Calculated properties

compound & symmetry & case & method & remark & result \\
\hline
AlNi$_{2}$Ti & P6$_{3}$/mmc, no. 194 & neutral Ti-on-Ni antisite (TiNi), 32-atom cell, from the pure elements & LDA & doubtful: it includes the strain energy of another functional's geometry & E$_{form}$ 1.73 eV \\
MoMn2Ga & Fm-3m & - & optB86b-vdW & doubtful: it includes the strain energy of another functional's geometry & E$_{form}$ 0.08 eV per atom \\